Computed values

Q: What does HSE06 give for V_O⁰ (next to 2 Mo) in Ba2MoO4 [I4/mmm] (vs. pure elements, 35 atoms/cell) (remark: doubtful: it includes the strain energy of another functional's geometry)?
A: The formation enthalpy is 5.86 eV.

Q: What does PBEsol+D3 give for Ag6SnSb [P-6m2] (remark: doubtful: it includes the strain energy of another functional's geometry)?
A: The E_mix (ref. Ag3Sn and Ag3Sb, both P63/mmc) is -2.073 meV/atom.

Task: estimate the v2-sregTM result for the ZrNb2C3(010) surface [Immm] (thickness t = 6.8 Å).
Answer: workfunction 3.40 eV

Task: estimate the PBEsol result for the (101) surface of Hf4FeSi [P4/mcc] (8.2 Å film).
Answer: workfunction 3.88 eV

Q: What does HSE06 give for Ag3PSe4 [Pmn2_1]?
A: The theoretical band gap is 1.31 eV.

Q: What does MACE-MPA-0 (machine-learned potential) give for V_Ti⁰ (site 1 of 3) in TiWCN [P3] (vs. pure elements, 36 atoms/cell)?
A: The formation enthalpy is 4.21 eV.

Task: estimate the LDA result for Pd_Zr in cubic perovskite BaZrO3 (site fraction 1/8) (remark: doubtful: it includes the strain energy of another functional's geometry).
Answer: energy of substitution 9.27 eV

Q: What does LAK give for Rb2TeBr2Cl2I2 [C2/m]?
A: The theoretical band gap is 1.99 eV.

Task: estimate the r2SCAN+D3(BJ)-ATM+SOC result for the ordered Zr0.5Ti1.5VC3(110) surface [C2/m] (thickness t = 8.7 Å).
Answer: density of states N(E) averaged over approximately EF ± 0.2 eV 0.350 states/eV per atom

Task: estimate the HSE06 result for MgLaSn [I4/mmm] (remark: doubtful: the average over energy may be far from the value at the Fermi level itself, and can even change the other way).
Answer: density of states N(E) averaged over approximately EF ± 0.4 eV 0.385 states/eV per atom

Q: What does PBEsol+D3(BJ) give for the Sr2AuIn3(010) surface [Cm] (thickness t = 4.9 Å) (remark: doubtful: it includes the strain energy of another functional's geometry)?
A: The surface energy is 1.10 J m⁻².

Task: estimate the HSE06 result for the (010) surface of Pd6ZnIn5 [C2/m] (20.5 Å film).
Answer: workfunction 4.50 eV

Task: estimate the PBEsol result for TaNb2Mo3Co15Pt3 [P1].
Answer: D_calc 12.20 g/cm^3, mean NN distance 2.482 Å, a 6.609 Å, cell parameter along the b axis 6.612 Å, cell parameter along the c axis 6.682 Å and average distance from Ta to its 12 nearest neighbors 2.600 Å

Q: What does HSE06 give for the Ba3Ag2Sn2(001) surface [C2/m] (thickness t = 7.8 Å)?
A: The theoretical band gap is 0.00 eV.

Task: estimate the HSE06 result for the LaCu2GaSn(100) surface [P4/nmm] (thickness t = 6.6 Å) (remark: doubtful: the cells may differ in a second way, such as a distortion that only some of them made, so their differences needn't come from the stated change).
Answer: workfunction 3.82 eV

Task: estimate the SOGGA result for Sr2AuCu [P2_1/m] (remark: doubtful: it includes the strain energy of another functional's geometry).
Answer: ΔEf -0.32 eV atom⁻¹

Q: What does AM05 give for Sn substituting for Al in BeLa3AlS7 [P63] (1 in 4) (remark: doubtful: it includes the strain energy of another functional's geometry)?
A: The energy of substitution is 2.67 eV.

Q: What does TASK give for the (110) surface of Al2SbBi [I-42d] (4.4 Å film)?
A: The valence band maximum below the vacuum level is 5.11 eV.

Task: estimate the HSE06+D3(BJ) result for a neutral Se vacancy (next to 2 Ti and 1 Zr) in ZrTiSe4 [C2/m] (36-atom cell, from the pure elements) (remark: doubtful: it includes the strain energy of another functional's geometry).
Answer: formation enthalpy 2.83 eV

Task: estimate the HSE06 result for the (001) surface of Co2Ag2Cu [C2/m] (11.0 Å film) (remark: doubtful: it includes the strain energy of another functional's geometry).
Answer: surface energy 0.97 J m⁻²

Task: estimate the r²SCAN result for Zn_Pt (next to 2 Pt, 4 Si, 4 Ti and 2 Zr) in ordered Zr0.5Ti0.5PtSi [Pmc2_1] (site fraction 1/8).
Answer: a 3.862 Å, cell parameter along the b axis 7.450 Å, cell parameter along the c axis 6.494 Å, mean dopant–neighbour distance over the 12 closest atoms 2.784 Å and lattice volume change on a per-atom basis -0.070 %

Q: What does HSEsol give for the FePt3Ga(010) surface [C2/c] (thickness t = 21.7 Å)?
A: The magnetization M is 0.83 μB per atom.

Task: estimate the HISS result for the Ga5N2P2As(100) surface [Imm2] (thickness t = 3.6 Å).
Answer: theoretical band gap 1.69 eV

Task: estimate the SevenNet-0 (machine-learned potential) result for Fe_Ir in La2IrGe3 [Fmmm] (site fraction 1/4).
Answer: energy of substitution 1.36 eV

Q: What does HSE06 give for the Au2Cu3In(10-10) surface [P-62m] (thickness t = 4.2 Å) (remark: doubtful: it includes the strain energy of another functional's geometry)?
A: The surface energy is 1.05 J m⁻².

Task: estimate the r²SCAN result for the (0001) surface of Nb2W5 [R-3m] (19.3 Å film).
Answer: surface energy 3.65 J m⁻²

Task: estimate the r²SCAN result for Sr2Ag3AlSn4 [P-4m2].
Answer: theoretical band gap 0.00 eV

Q: What does HSE06 give for Al_i⁰ in ordered In0.75Al0.25P [I-42m] (vs. pure elements, 32 atoms/cell) (remark: doubtful: it includes the strain energy of another functional's geometry)?
A: The formation enthalpy is 3.95 eV.

Q: What does GFN1-xTB (tight binding) give for TiPt2SSe5 [P3m1] (remark: doubtful: it relaxed to a cell whose proportions differ from the given one's by over 8%)?
A: The density of states N(E) averaged over approximately EF ± 0.4 eV is 0.995 states/eV per atom.

Q: What does HSE06 give for Cu_i⁰ in TiMoSeTe3 [P-1] (vs. pure elements, 24 atoms/cell) (remark: doubtful: it includes the strain energy of another functional's geometry)?
A: The formation enthalpy is -0.09 eV.

Q: What does r2SCAN+rVV10 give for Sn2TeSeO10 [C2]?
A: The average volume per atom is 14.7 A^3/atom.

Task: estimate the PET-MAD-S 1.6 (machine-learned potential) result for Zr2TiVC4 [R3m].
Answer: ΔEf -0.87 eV atom⁻¹